First-principles data

Ti2Co in I4/mcm; r2SCAN; heat of formation: -0.2 eV/atom
In3TiAl2Sb6 in Pmm2; r2SCAN (remark: doubtful: the cell isn't fully relaxed); heat of formation: -0.2 eV/atom
Ti₅NbN₆ in P-3m1; AM05 (remark: doubtful: it includes the strain energy of another functional's geometry); heat of formation: -1.9 eV/atom
SrInAlTe₄ in P4/nbm; AM05 (remark: doubtful: it includes the strain energy of another functional's geometry); heat of formation: -0.8 eV/atom
Ta₆GaSi in Pm-3; LDA; heat of formation: -0.2 eV/atom
TaPt in Pmma; optB88-vdW; heat of formation: -0.6 eV/atom
Sc₂GeTe in R3m; HSE06 (remark: doubtful: it includes the strain energy of another functional's geometry); heat of formation: -1.1 eV/atom
TaSe₂F in Imma; mBEEF; heat of formation: -1.1 eV/atom
Sn₃BiSbSe₆ in P312; HSE06; heat of formation: -0.3 eV/atom
PtPdAl2 in Fm-3m; TM; heat of formation: -0.9 eV/atom
KRb₃Ag₂Sb₂ in Pm; r²SCAN+D4 (remark: doubtful: it includes the strain energy of another functional's geometry); heat of formation: -0.4 eV/atom
potassium chlorostannate in P-3m1; HSE06; heat of formation: -1.5 eV/atom [experimental value: K2SnCl6 (Fm-3m): formation enthalpy -1477 kJ/mol (298 K)]
MgTiAuPt in F-43m; r²SCAN+SOC; heat of formation: -0.7 eV/atom
Mg₃Hf₂Zr₄In₃ in P-1; r2SCAN; heat of formation: -0.2 eV/atom
Mn₂FeSn in F-43m; LDA (remark: doubtful: it includes the strain energy of another functional's geometry); heat of formation: 0.4 eV/atom
SnSi₅C₄Ge₂ in P3m1; SevenNet-0 (machine-learned potential); heat of formation: 0.2 eV/atom
Sn₂Bi₂Te₅ in P-3m1; mBEEF (remark: doubtful: it includes the strain energy of another functional's geometry); heat of formation: -0.2 eV/atom
Sr₃Sc₂O₅S in P4/mmm; PBEsol; heat of formation: -3.1 eV/atom
HfZrMoRh in F-43m; r²SCAN+rVV10; heat of formation: -0.5 eV/atom
Y₂PdAg in Fm-3m; TPSS; heat of formation: -0.6 eV/atom
InPbTe in R-3m; LAK (remark: doubtful: it includes the strain energy of another functional's geometry); heat of formation: -0.2 eV/atom
Sn₂Pb₃S₂Te₃ in Cm; PBEsol; heat of formation: -0.4 eV/atom
Ac₂NTeI in C2/m; mBEEF (remark: doubtful: it includes the strain energy of another functional's geometry); heat of formation: -1.7 eV/atom
Ba2Cu2O3 in C2/m; r²SCAN+D4 (remark: doubtful: it includes the strain energy of another functional's geometry); heat of formation: -1.8 eV/atom